Simulation summary

Calculations on Al(CH3)3 adsorbed on Ru(10-15) precovered with 2.4 Me-amd per nm² (1.69 nm² cell, Me-amd: N,N'-dimethylacetamidinate) with rev-vdW-DF2 (remark: this method missed its lab check on clean surfaces; an adsorbed state may be short-lived; it may split as it lands; the clean surface was searched harder than the layer; the clean surface's cell may differ in width) yield a change in adsorption energy relative to the clean surface (positive = weaker binding) of 0.63 eV.